Computed values

When a surface Ta atom (bonded to H and 10 Ta, and to 2 Si of the adsorbate; 0.1 Å above the adsorbate-free surface's top heavy atom) beside reacted Si2H6 (split into H2Si2 (on Ta) and 4 × H (on Ta)) on bare (110)-oriented tantalum surface (coverage 0.81 per nm²) is calculated with RPBE ΔSCF on r2SCAN+rVV10 geometries (remark: its lab check passed, but had no case like this; other products may be lower), the Ta 4f7/2 core-level binding energy relative to E_F (calibrated against one experimental peak) is 21.92 eV and the Ta 4f7/2 BE shift from the substrate signal is 0.36 eV.